Simulation summary

Compound  Space group  Theory  Linear spin-splitting coefficient of the conduction band [eV Å]
cubic strontium aluminum niobium oxide (Sr<sub>2</sub>AlNbO<sub>6</sub>)  Fm-3m, No. 225  r2SCAN + spin-orbit coupling  0.00